Simulation summary

Calculations on BrH3S (R3m, #160) with rev-vdW-DF2 yield a volume of 15.0 Å³/atom.
Calculations on Ru7Ta5 (P-3m1, #164) with PET-OMat-S (machine-learned potential) yield a volume of 16.0 Å³/atom.